Computed values

formula	case	method	remark	D_0 [eV]
gas-phase dissociation InBr3(OMe2) → InBr3 + Me2O	-	ωB97M-V//ωB97X-D3(BJ)	not checked against measurements	0.97
gas-phase dissociation Rh(thd) → Rh + thd	thd: 2,2,6,6-tetramethyl-3,5-heptanedionato	PBE0-D3(BJ)//ωB97X-D3(BJ)	not checked against measurements; a ground state's spin is unsure; an atom's spin-orbit lowering may be too small	3.29
unimolecular decomposition of TiHCl(g) to TiCl(g) and H(g)	-	PBE0-D3(BJ)//ωB97X-D3(BJ)	not checked against measurements	2.64
gas-phase dissociation [AlMe2Cl]2 → AlMe2Cl + AlMe2Cl	-	B2GP-PLYP-D3(BJ)//ωB97X-D3(BJ)	not checked against measurements	1.33
gas-phase dissociation Sn(dmamp)2 → Sn(dmamp) + dmamp	dmamp: 1-dimethylamino-2-methyl-2-propoxo	B2GP-PLYP-D3(BJ)//ωB97X-D3(BJ)	not checked against measurements	4.19
unimolecular decomposition of GaH3(C2H4)(g) to GaH2(C2H4)(g) and H(g)	-	B2GP-PLYP-D3(BJ)//ωB97X-D3(BJ)	not checked against measurements	2.91
gas-phase dissociation GeH3(vinyl) → GeH2(vinyl) + H	-	B2GP-PLYP-D3(BJ)//ωB97X-D3(BJ)	not checked against measurements	3.46
the gas-phase dissociation C2HF3 → C2F3 + H	parent molecule: trifluoroethylene	ωB97M-V//ωB97X-D3(BJ)	not checked against measurements	5.04
dissociation of an isolated Rh(allyl) molecule into atomic rhodium and an allyl radical	-	PBE0-D3(BJ)//ωB97X-D3(BJ)	not checked against measurements; a ground state's spin is unsure; an atom's spin-orbit lowering may be too small	2.88
gas-phase dissociation AsH2(OiPr) → AsH(OiPr) + H	-	r2SCAN-D4//ωB97X-D3(BJ)	not checked against measurements	2.83
AlF3(C2H4) → AlF3 + C2H4 (gas phase)	-	B2GP-PLYP-D3(BJ)//ωB97X-D3(BJ)	not checked against measurements	0.67
the gas-phase dissociation TeEtCl → TeCl + C2H5	-	ωB97M-V//ωB97X-D3(BJ)	not checked against measurements	2.15
gas-phase dissociation Pt(PMe3) → Pt + PMe3	-	ωB97M-V//ωB97X-D3(BJ)	not checked against measurements; unsure, as CCSD(T) disagrees; includes a large, rough spin-orbit shift; a ground state's spin is unsure	2.88
gas-phase atomization of MgS to Mg + S	-	r2SCAN-D4//ωB97X-D3(BJ)	not checked against measurements	2.33
the gas-phase dissociation Se(SH) → Se + SH	-	CCSD(T)//ωB97X-D3(BJ)	not checked against measurements	2.60
the gas-phase dissociation ScO(OH) → Sc(OH) + O	-	B2GP-PLYP-D3(BJ)//ωB97X-D3(BJ)	not checked against measurements	6.71
unimolecular decomposition of GeH3Br(g) to GeH2Br(g) and H(g)	-	PBE0-D3(BJ)//ωB97X-D3(BJ)	not checked against measurements	3.34
the gas-phase dissociation CH3CF3 → CF3 + CH3	parent molecule: 1,1,1-trifluoroethane	PBE0-D3(BJ)//ωB97X-D3(BJ)	not checked against measurements	4.22
gas-phase dissociation Si(OEt)2 → Si(OEt) + OEt	-	r2SCAN-D4//ωB97X-D3(BJ)	not checked against measurements; a structure keeps a stray imaginary mode	4.49
dissociation of an isolated Cu(allyl) molecule into atomic copper and an allyl radical	-	ωB97M-V//ωB97X-D3(BJ)	not checked against measurements	1.80
Hf(NCO)3 → Hf(NCO)2 + NCO (gas phase)	-	B2GP-PLYP-D3(BJ)//ωB97X-D3(BJ)	not checked against measurements	5.45
gas-phase dissociation MoCp2Br2 → MoCp2Br + Br	-	PBE0-D3(BJ)//ωB97X-D3(BJ)	not checked against measurements	2.38
unimolecular decomposition of VBr2(g) to VBr(g) and Br(g)	-	CCSD(T)//ωB97X-D3(BJ)	not checked against measurements	4.27
unimolecular decomposition of MoO2Cl(NH2)(g) to MoO2(NH2)(g) and Cl(g)	-	B2GP-PLYP-D3(BJ)//ωB97X-D3(BJ)	not checked against measurements	4.42
gas-phase dissociation SeH(vinyl) → SeH + C2H3	-	CCSD(T)//ωB97X-D3(BJ)	not checked against measurements	3.07
gas-phase dissociation Ru(MeCp)H → Ru(MeCp) + H	-	B2GP-PLYP-D3(BJ)//ωB97X-D3(BJ)	not checked against measurements	3.20
gas-phase dissociation Si(NMe2)(OMe)3 → Si(OMe)3 + NMe2	-	ωB97M-V//ωB97X-D3(BJ)	not checked against measurements	4.46
NbCl5(CO) → NbCl5 + CO (gas phase)	-	r2SCAN-D4//ωB97X-D3(BJ)	not checked against measurements	0.38
CoCl2(AsH3) → CoCl2 + AsH3 (gas phase)	-	B2GP-PLYP-D3(BJ)//ωB97X-D3(BJ)	not checked against measurements	0.57
MoF5(NH2) → MoF5 + NH2 (gas phase)	-	PBE0-D3(BJ)//ωB97X-D3(BJ)	not checked against measurements	2.11
the gas-phase dissociation SiMe(SiH3) → Si(SiH3) + CH3	-	B2GP-PLYP-D3(BJ)//ωB97X-D3(BJ)	not checked against measurements	2.97
gas-phase dissociation SiMe(OEt)2 → SiMe(OEt) + OEt	-	B2GP-PLYP-D3(BJ)//ωB97X-D3(BJ)	not checked against measurements; a structure keeps a stray imaginary mode	3.38